Computed values

HSE06 on r2SCAN+rVV10 geometries gives sphalerite-type ZnO with Be occupying 25% of the cation sublattice (unstressed, disorder represented by a single Zn36Be12O48 quasirandom cell) (remark: not checked against measurements) a valence-band maximum relative to that of the wurtzite phase, aligned at the anions of 0.03 eV and a ΔEc relative to wurtzite (anion-aligned) of -0.12 eV.
HSE06 on r2SCAN+rVV10 geometries predicts that sphalerite-type ZnO with Mg occupying 66.7% of the cation sublattice (unstressed, disorder represented by a single Mg32Zn16O48 quasirandom cell) (remark: not checked against measurements) has a valence-band maximum relative to that of the wurtzite phase, aligned at the anions of -0.04 eV and a ΔEc relative to wurtzite (anion-aligned) of -0.14 eV.
HSE06 on r2SCAN+rVV10 geometries predicts that AlN, layered hexagonal, buckling suppressed by constraint, La dopant on 8.33% of cation sites (unstressed, disorder represented by a single Al44La4N48 quasirandom cell) (remark: not checked against measurements) has a valence-band maximum relative to that of the wurtzite phase, aligned at the anions of 0.66 eV and a ΔEc relative to wurtzite (anion-aligned) of 0.05 eV.
HSE06 on r2SCAN+rVV10 geometries gives rock salt Al0.83Sc0.17N with Y on 2.08% of the cation sites (stress-free, one quasi-random Al39Sc8YN48 cell) (remark: not checked against measurements) a valence-band maximum relative to that of the wurtzite phase, aligned at the anions of 1.24 eV and a ΔEc relative to wurtzite (anion-aligned) of -0.66 eV.